Task: estimate the r2SCAN molecular dynamics result for the recoil ejection of Si(CH3)3 from the surface of amorphous SiO2 with surface densities of 2.1 OSi(CH3)3 per nm² and 2.1 OH per nm² (1.45 nm² cell, 0 K, one simulation of a 11.59 eV kick along the outward normal to the whole Si(CH3)3 unit, which is anchored by 1 Si-O bond and whose Si sits 2.09 Å below the top atom) (remark: a learned potential made the glass).
Answer: magnetic moment within the Si(CH3)3's atomic spheres (at 10.3 fs) 0.00 μB, magnetic moment within the Si(CH3)3's atomic spheres (at 20.8 fs) 0.00 μB, magnetic moment within the Si(CH3)3's atomic spheres (at 31.3 fs) 0.00 μB, magnetic moment within the Si(CH3)3's atomic spheres (at 44.8 fs) 0.00 μB, magnetic moment within the Si(CH3)3's atomic spheres (at 61.3 fs) 0.00 μB and magnetic moment within the Si(CH3)3's atomic spheres (at 80.8 fs) 0.00 μB